DFT results

When cubic Ni3Sb4O6F6 [I-43m] is calculated with r²SCAN+U (remark: has imaginary modes), the largest phonon frequency in the Brillouin zone is 769 cm⁻¹ and the frequency of the uppermost LO branch as q → 0 is 769 cm⁻¹.
We ran r²SCAN+rVV10 on In2HfSe3 [P21/m] and found that its average phonon frequency ⟨ω⟩ is 106 cm⁻¹, its Debye characteristic temperature from the first moment of the phonon spectrum is 203 K, its largest phonon band gap is 0 cm⁻¹, its E_ZPE is 19.7 meV per atom and its specific heat capacity at constant volume c_V (T = 298 K) is 0.226 J/g·K.